{"compound": "rhombohedral Zr2Mg3", "space_group": "No. 166", "system": "+3% biaxial strain in the (0001) plane", "method": "rVV10", "volume [Å³ per atom]": 24.4}